{"formula": "B20 RuGe", "sg": "P213", "case": "(001) surface, 4.9 Å film", "xc": "TPSS", "work function [eV]": 4.66}